First-principles data

formula; system; method; remark; result
interstitial Ir in amorphous Hf41Si11N48; relaxed from the largest voids, mean over sites; r2SCAN; "this method missed its lab check; a learned potential made the glass; single hops understate the barrier to diffusion"; "lowest barrier for a single hop 2.03 eV; solution energy at the transition state of the lowest-barrier hop (bulk Ir reference) 1.27 eV"
interstitial Au in amorphous Ta2N; relaxed from the largest voids, mean over sites; PBEsol on r2SCAN geometries; "the same calculation in r2SCAN missed its lab check; a learned potential made the glass; other atoms move most in some hops; the glass settled further at some sites; some hops don't start from their lowest state; single hops understate the barrier to diffusion"; "lowest barrier for a single hop 1.77 eV; solution energy at the transition state of the lowest-barrier hop (bulk Au reference) 1.78 eV"